DFT results

At the r2SCAN+rVV10 level, BaLaCuTe3 (P21/m) shows a vibrational free energy (50 K) of 16 meV/atom, a vibrational free energy (100 K) of 7 meV/atom, a vibrational free energy (200 K) of -25 meV/atom, a vibrational free energy (298 K) of -68 meV/atom, a vibrational free energy (600 K) of -247 meV/atom and a vibrational free energy (1000 K) of -544 meV/atom.

At the r2SCAN level, ScGaAl2O6 (C2/c) shows a highest phonon frequency of 901 cm-1, a highest longitudinal phonon frequency at gamma of 901 cm-1, a mean phonon frequency of 437 cm-1, a Debye temperature of the mean phonon frequency of 838 K, a widest phonon gap of 0 cm-1 and a zero point energy of 81.3 meV/atom.

At the r2SCAN level, Hf2Pt2InBi (I-42d) (remark: without LO-TO splitting) shows a top optical phonon of 182 cm⁻¹.

According to HSE06, Mg3BN3 (P63/m) has an electronic permittivity of 4.57, a refractive index of 2.14, a birefringence of 0.217, a reflectance below the gap of 0.131 and an electronic polarisability of 9.15 Å³ per formula unit.

At the r2SCAN level, Ag2Pt3O8 (C2/m) shows a volume of 13.0 Å³ per atom.

According to r2SCAN with spin–orbit coupling, hole carriers in Sr4Bi6O19 (I23) (remark: The undoped crystal's own electrons and holes change the coefficient by 10 μV/K or more up to 10¹⁹ per cm³ at 600 K and up to 10²⁰ at 900 K, and the second set's often at heavier doping and lower temperature too. Those values, of which some even have their sign reversed, hang on the gap, and on giving electrons and holes the same relaxation time. r2SCAN usually makes a gap too narrow. HSE06 gives these bands a gap of 1.57 eV; The holes are so heavy that they may hop rather than move in bands, which the calculation assumes) has a Seebeck coefficient at 600 K (doping 1e+18 per cm³) of -574 μV/K, a Seebeck coefficient at 600 K (doping 1e+19 per cm³) of 439 μV/K, a Seebeck coefficient at 600 K (doping 1e+20 per cm³) of 417 μV/K and a Seebeck coefficient at 600 K (doping 1e+21 per cm³) of 214 μV/K.

At the r2SCAN level, PrAsO4 (I41/a) (remark: 4f levels left out) shows an energy above hull of 0.0 meV/atom and a density of 5.97 g/cm³.

At the HSE06 with spin–orbit coupling level, hole carriers in SnTaO3 (C2) shows a Seebeck coefficient at 300 K (doping 1e+18 per cm³) of 29 μV/K, a Seebeck coefficient at 300 K (doping 1e+19 per cm³) of 145 μV/K, a Seebeck coefficient at 300 K (doping 1e+20 per cm³) of 51 μV/K and a Seebeck coefficient at 300 K (doping 1e+21 per cm³) of 21 μV/K.